Formula  Symmetry  Case  Method  Remark  Result  measured
BiSb₂GaSe₆  -  neutral vacancy on the Sb sublattice (5-fold site) in a sheet, simulation box of 20 atoms  LDA  doubtful  electron affinity 5.51 eV  -
InAl₃P₂As₂  P1, triclinic  substitutional Sb impurity at the P site (next to 3 Al and 1 In), 1 in every 12 substituted  BEEF-vdW  doubtful: it includes the strain energy of another functional's geometry  substitution energy 1.00 eV  -
Y₂Pt₄NiGa₃  C222, orthorhombic  substitutional Al impurity at the Pt site (site 2 of 3), 1 in every 12 substituted  r²SCAN+SOC  doubtful: it includes the strain energy of another functional's geometry  substitution energy 0.94 eV  -
HgSb₂  I4₁/amd, tetragonal  (110) facet, 6.2-Å-thick slab  HSE06  doubtful: it includes the strain energy of another functional's geometry  surface energy 0.50 J/m2  -
Mn₃Ga₂Al  Cmmm, orthorhombic  (100) facet, 7.6-Å-thick slab  r²SCAN  -  net moment 1.71 μB/atom  -
SrPdAgAs2  P4/nmm  (100) surface, 8.8 Å film  r²SCAN  -  density of states within about 0.2 eV of the Fermi level 0.334 states/eV per atom  -
ZrPt4S5Se5  Cm  sheet, 2 layers  HSE06+D3(BJ)  -  calculated smallest direct gap 1.467 eV; hole mass (harmonic mean over directions) 0.802 m_e  -
cubic CdSe  F4̄3m, cubic  -  HSE03  -  calculated widest gap near the Fermi level 1.299 eV; calculated gap between filled and empty levels 1.299 eV  band gap = 1.7 eV (zincblende, 300 K)
Cu₂ZnAsS₄  I4̄2m, tetragonal  substitutional P impurity at the S site, 1 in every 16 substituted  LDA  -  density of states within about 0.4 eV of the Fermi level 0.302 states/eV per atom  -
Fe2Pt  I41/amd  (001) surface, 11.3 Å film  EV93  -  net moment 2.04 μB/atom  -
M'-type LuTaO₄  -  neutral native O interstitial, 24-atom cell, chemical potentials of the pure elements  PBEsol  -  defect formation energy 1.22 eV  -
In₇AlAs₅Sb₃  Pm, monoclinic  neutral vacancy on the In sublattice (site 7 of 7), simulation box of 32 atoms  PBEsol+D3(BJ)  doubtful  net spin moment of the cell 0.003 μB; largest spin moment on one atom 0.001 μB  -
A-La₂O₃  -  (101̄1) facet, 11.8-Å-thick slab  r²SCAN+D3(BJ)-ATM+SOC  -  electron affinity 0.84 eV  La2O3 (P-3m1): electron affinity = 1.9 eV
Al₂Ga₄P₅As  P1, triclinic  -  DSH  -  calculated band gap 2.33 eV  -
stannite-type Cu₂ZnGeSe₄  -  substitutional Ga impurity at the Ge site, 1 in every 4 substituted  BEEF-vdW  doubtful: it includes the strain energy of another functional's geometry  substitution energy -0.85 eV  -
AsP  -  atomically thin sheet  LDA  -  electron affinity 4.25 eV  -
Cs₂TcF₆  P3̄m1, trigonal  neutral native F interstitial, simulation box of 27 atoms  r²SCAN  -  density of states within about 0.4 eV of the Fermi level 0.799 states/eV per atom  -
GaSb  I4̄m2, tetragonal  (100) facet, 5.5-Å-thick slab  HSEsol  doubtful: it includes the strain energy of another functional's geometry  surface energy 0.31 J/m2  -
InAl4As2Sb3  Cm  neutral Sb-on-As antisite (site 2 of 2), 30-atom cell, from the pure elements  HSE06  doubtful: it includes the strain energy of another functional's geometry  defect formation energy 0.61 eV  -
LaAl2C2  P-3m1  -  MS-PBEl  -  density of states within about 0.4 eV of the Fermi level 0.237 states/eV per atom  -
BaScP  P4/nmm, tetragonal  -  PET-MAD-S 1.6 (machine-learned potential)  -  shear modulus (Hill average) 10.81 GPa; Young's modulus (Hill average) 28.51 GPa; elastic constant C11 72.09 GPa; elastic constant C12 23.11 GPa; elastic constant C13 11.05 GPa; elastic constant C33 28.75 GPa  -
Pd₃CuO₆  Cmmm, orthorhombic  neutral antisite Cu on the Pd sublattice (4-fold site), 30-atom cell, chemical potentials of the pure elements  PBEsol  -  defect formation energy -0.02 eV  -
ZrRuIn  -  (010) surface slab, approximately 12 Å in thickness, {001}-oriented with respect to the parent tetragonal axes  TASK  -  density of states within about 0.2 eV of the Fermi level 0.734 states/eV per atom  -
Mg₄LaZn₈  C2/m, monoclinic  neutral antisite Zn on the Mg sublattice (site 1 of 2), 26-atom cell, chemical potentials of the pure elements  SevenNet-l3i5 (machine-learned potential)  -  defect formation energy -0.08 eV  -